DFT results

Within PET-MAD (a learned potential), O hopping along CH2(for O)-Si⁴⁺-CH2(for O) at a Si(001)/SiO2 interface, model A (around 5: Si-O-Si 131° and 146°) is found to have an energy difference for the hop (final minus initial) of 0.720 eV and a migration barrier of 1.77 eV.
Within PET-MAD (a learned potential), S hopping along S(for O)-Si⁴⁺-S(for O) in amorphous SiO2, model A (around 30: Si-O-Si 127° and 132°) is found to have an energy difference for the hop (final minus initial) of 1.31 eV and a migration barrier of 1.87 eV.
B migration along the O–Si⁴⁺–O path in a-SiO2 containing an oxygen vacancy under +5.0% strain (around site 14, Si–O–Si angles 120° and 162°) was studied in PET-MAD (a learned potential), where its energy difference for the hop (final minus initial) equals -1.44 eV and its migration barrier equals 0.705 eV.
Within DFT-HSE06, C hopping along C(for Si³⁺)-C(for O)-C(for Si⁴⁺) at a Si(111)/SiO2 interface, model A (across 40: Si-O-Si 159°) at -1.0% strain is found to have an energy difference for the hop (final minus initial) of -0.00200 eV and a migration barrier of 3.94 eV.
the silicon atom jump along the Si³⁺–O–Si⁴⁺ linkage at the SiO2/Si(110) interface (model D, crossing no. 3, Si–O–Si bond angle of 125°) was studied in PET-MAD (a learned potential), where its energy difference for the hop (final minus initial) equals 0.599 eV and its migration barrier equals 1.27 eV.
O hopping along Si⁰-Si³⁺-O at a Si(001)/SiO2 interface, model B (entry 41: Si-Si 2.36 Å, Si-O-Si 148°) was studied in PET-MAD (a learned potential), where its energy difference for the hop (final minus initial) equals 6.20 eV and its migration barrier equals 6.20 eV.
N jump in a-SiO2 (model C, path O–Si⁴⁺–O, site 33, θ(Si–O–Si) = 126°, 155°) was studied in r2SCAN (VASP, on a learned potential's structure), where its energy difference for the hop (final minus initial) equals 0.415 eV and its migration barrier equals 2.92 eV.
Ge migration along the Si⁰–Si²⁺–O path at the Si(001)/SiO2 interface under +5.0% strain (model A, entry 3, Si–Si distance 2.40 Å, Si–O–Si angle 126°) was studied in PET-MAD (a learned potential), where its energy difference for the hop (final minus initial) equals 0.249 eV and its migration barrier equals 1.01 eV.